Crystal & Case & Method & Remark & Hf 4f7/2 binding energy shift relative to the substrate peak [eV] \\
\hline
HfO2(-111) (monoclinic, fluorinated, F coverage 18.3 nm⁻²) & surface Hf atom (bonded to 4 F and 4 O; 2.2 Å below the adsorbate-free surface's top heavy atom) beside intact adsorbed EtCOOH, adsorbed at an areal density of 0.76/nm² & HSE06 ΔSCF on r2SCAN+rVV10 geometries & its lab check passed, but had no case like this; the surface is metastable, as it has a lower form; a bond of the surface opens; less sure for a transition metal in a compound & 0.96 \\